(101) surface of α-cristobalite SiO2 with a single-silanol density of 4.9 nm⁻², C atom (in a molecule with no bond to the surface; bonded to O and 2 C; one of 4 alike) of intact adsorbed Ni(acac)2, surface coverage 0.61 nm⁻²
functional: r2SCAN on r2SCAN+rVV10 geometries
net Bader charge of the carbon atom in the ground state: 0.67 e
spread of initial-state C 1s binding-energy shifts over like sites (maximum minus minimum): 0.12 eV

4H-SiC, substitutional fluorine impurity at the carbon site paired with a substitutional arsenic impurity at the silicon site, 4H stacking, defect charge 0, Si site with 4×C at 1.89 to 1.90 Å plus C site with 4×Si at 1.89 Å
functional: DFT-r2SCAN
average net Bader charge of 2 carbon atoms at a distance of 3.7 Å from the defect centre: -2.74 e
Bader charge of one Si atom 4.1 Å from the defect center: 2.74 e